DFT results

rhombohedral Bi2Te3 in R-3m, interstitial W by r²SCAN+rVV10 (remark: the spin is unsure; a lower state may be missing) -> number of unpaired electrons in the +3 charge state 3, number of unpaired electrons in the +2 charge state 2, number of unpaired electrons in the 0 charge state 0.0, W site-projected magnetic moment inside the PAW augmentation sphere, defect charge +3 2.29 μ_B, W site-projected magnetic moment inside the PAW augmentation sphere, defect charge +2 1.60 μ_B
gas-phase oxidative addition Mo(EtCp)2 + H2O → MoH(EtCp)2(OH) by ωB97M-V//ωB97X-D3(BJ) -> Eckart tunneling correction factor for the highest transition state on the singlet pathway at 100 °C 3.8, Eckart tunneling correction factor for the highest transition state on the singlet pathway at 200 °C 2.2, Eckart tunneling correction factor for the highest transition state on the singlet pathway at 300 °C 1.7, Eckart tunneling correction factor for the highest transition state on the singlet pathway at 400 °C 1.4
copper (Cu) in Fm-3m, ordered substitutional alloy with Ru occupying 1/16 of the Cu sites, neutral Cu15Ru cell of space group Im-3m, uniaxial tension along [110], other stress components relaxed by r²SCAN (remark: run without spin, though a magnetic state lies lower at the highest stress) -> separation of the neighboring copper atoms pulled apart most under tensile loading to 7.5% strain 2.756 Å, separation of the neighboring copper atoms pulled apart most under tensile loading to 10% strain 2.834 Å
Pt at the Σ5 symmetric tilt grain boundary on the (310) plane with [001] tilt axis in fcc Rh, A = 0.91 nm² per solute by r²SCAN (remark: only its sign was checked against measurements) -> Rice-Wang change in work of separation per solute atom, solute at its most stable site on either fracture surface (negative if embrittling) -0.17 eV, change in work of separation per unit area (solute at its most stable site on either fracture surface) -0.03 J/m2
In-Ga-O in the amorphous phase (In:Ga at. ratio 3:1), In atom (bonded to 6 O; 3.92 Å from the defect) at an O vacancy holding one H (charge +1; as H on metal; the missing O was bonded to 3 In; nearest metals In at 2.2 Å, In at 2.5 Å, In at 2.6 Å, In at 2.8 Å and Ga at 3.0 Å) by r²SCAN (remark: not checked against measurements; a learned potential made the glass; without the cell's charged background, about 0.2 eV higher per unit of positive charge; with the core hole its sign may differ) -> initial-state In 1s binding energy relative to the average for indium in the defect-free film -0.01 eV, initial-state In 1s core-level binding energy shift relative to the same atom in the defect-free structure 0.24 eV
diamond cubic silicon in Fd-3m, complex of gallium on a lattice site and indium on a lattice site, total magnetic moment 0 μB for q = 0 and 1 μB for q = -1 by HISS + one-dimensional multiphonon theory with HSE06 coupling (remark: from an extrapolated curve; such values missed their lab check badly, and real capture can be far faster) -> direct multiphonon-emission cross section for conduction-band electron capture at 300 K, q = 0 5.7e-17 cm²
the reaction CH2CHCHCCH2* → CH2CCHCCH2* + H* on Al/Cu-terminated η2-CuAl(001) (axes b < c < a) by harmonic transition-state theory on optB88-vdW//rev-vdW-DF2 (remark: the same calculation in rev-vdW-DF2 missed its lab check on barriers) -> decadic logarithm of the forward rate coefficient in s⁻¹ at 200 °C -0.5, decadic logarithm of the forward rate coefficient in s⁻¹ at 300 °C 1.8, decadic logarithm of the forward rate coefficient in s⁻¹ at 400 °C 3.5, log10 of the reverse rate constant in s⁻¹ at 300 °C, per site at unit coverages 5.5, log10 of the reactive sticking coefficient at 300 °C 0.0
clean β-Ga2O3(010) slab, Si atom (bonded to 3 C and N) of intact adsorbed SiMe3(NMe2), areal coverage of 0.73 per square nanometer by r²SCAN+rVV10 (remark: the surface is metastable, as it has a lower form) -> minimum bond distance r_min(Si–C) 1.85 Å, max. Si-C bond distance 1.87 Å, bond length d(Si-N) 1.86 Å, Δz above the uppermost heavy atom of the adsorbate-free surface 3.0 Å
NiSi in Pnma, O-O pair (O off-centre on a vacant Ni site), MnP type structure, 96-site supercell, 2.31 Å apart, on lattice sites 2.65 Å apart, sharing 1 host neighbour, each O beside 3 Si by PBEsol on rescaled r²SCAN geometries (remark: not checked against measurements; may include binding to the vacancy beside O) -> binding energy of the complex (positive if association is favoured) 1.412 eV
polar orthorhombic (Pca21) Hf0.25Zr0.75O2 with Ti on 6.25% of the cation sites, stress-free, one quasi-random Zr23Hf7Ti2O64 cell, single domain, axis 1 the long one and 3 along the polarization as counted from fluorite by r²SCAN (remark: not checked against measurements) -> d33 -2.6 pm/V, d31 -9.7 pm/V, d32 -3.2 pm/V, d15 -7.9 pm/V, d24 7.1 pm/V, d33,f with in-plane substrate clamping, along c -5.34 pm/V
Zn2SnO4 (P4122) with 25% Sb substitution for Sn (3.1×10²¹ cm⁻³), neutral dopants on a regular lattice, r2SCAN cell of the dopant-free crystal, SOC off by HSE06 on r²SCAN geometries (remark: this method missed its lab check) -> Fermi level position with respect to the valence band edge (EF − Ev) 4.624 eV, absorption-edge blueshift 1.398 eV, optical m* for n-type carriers 0.577 m_0, unscreened plasma frequency 2.72 eV
bare Co(0001) surface, surface Co atom (bonded to 9 Co, and to Cl of the adsorbate; 0.1 Å above the adsorbate-free surface's top heavy atom; one of 6 alike) beside reacted AlMeCl2 (split into CH3Al (on Co) and 2 × Cl (on Co)), areal coverage of 1.19 per square nanometer by RPBE ΔSCF on r²SCAN+rVV10 geometries (remark: its lab check passed, but had no case like this; other products may be lower; about the mean of a spin-split line) -> XPS chemical shift of Co 2p3/2 from the substrate component -0.21 eV
SiClN(CH3)2(ads) → SiN(CH3)2(ads) + Cl(ads) on Si-terminated RhSi(011) (MnP type, axes b < a < c) by harmonic transition-state theory on optB88-vdW//rev-vdW-DF2 (remark: the same calculation in rev-vdW-DF2 missed its lab check on barriers) -> decadic logarithm of the forward rate coefficient in s⁻¹ at 200 °C 6.7, decadic logarithm of the forward rate coefficient in s⁻¹ at 300 °C 7.7, decadic logarithm of the forward rate coefficient in s⁻¹ at 400 °C 8.5, log10 of the reverse rate constant in s⁻¹ at 300 °C, per site at unit coverages 9.6
amorphous Ga-Zn oxide (Ga:Zn = 1:1), O atom (bonded to 2 Ga and 1 Zn at 1.81 to 1.95 Å), defect-free, quenched sample 5 by r²SCAN (remark: such values missed their lab check; a learned potential made the glass) -> C_Q(¹⁷O) 4.76 MHz, asymmetry parameter η of the electric field gradient tensor 0.52
a bilayer of PtSSe (Se-Pt-S from the bottom) on HfS2 in AbC AbC stacking, sites lettered from the bottom, anions in capitals, strained to a common lattice by r²SCAN+rVV10 (remark: not checked against measurements) -> calculated band gap 0.78 eV
the reaction SiCl2F* → SiCl2* + F* on Si/Ti-terminated C54-TiSi2(131) (axes a < b < c) by rev-vdW-DF2 (remark: this method missed its lab check; no saddle, as the path falls straight to the products; further bonds break past the saddle) -> Ea along the proposed path (from the adsorbed reactant) 0.20 eV